First-principles data

LAK on r²SCAN geometries run on amorphous 1:2:1 indium-gallium-zinc oxide, O vacancy holding one H (charge 0; as H on metal; the missing O was bonded to 2 In and 1 Ga; nearest metals Ga at 2.0 Å, In at 2.1 Å, In at 2.2 Å, In at 3.2 Å and Zn at 3.3 Å) (remark: not checked against measurements; a learned potential made the glass; it may ionize in a larger cell; this form is never the stable one in HSE06) finished: standard deviation of the whole ESR pattern from In, Ga and H hyperfine splittings = 394.2 mT, standard deviation of the whole ESR pattern from In, Ga and H hyperfine splittings (without the nucleus that adds most) = 104.4 mT, participation ratio of the spin (as a share of a cell of about 170 atoms) = 0.046
r²SCAN+rVV10 run on cobalt cluster (n = 2) on a bare alpha-phase MoO3(010) substrate, most favorable adsorption geometry found, cluster unreacted with the surface (remark: this method missed its lab check; an atom lies within the surface; may include a change of the surface itself; includes the cost of raising sunken adatoms to the surface) finished: binding energy per atom against isolated adatoms (positive if bound) = -0.51 eV, energy to detach one atom as an isolated adatom = -1.02 eV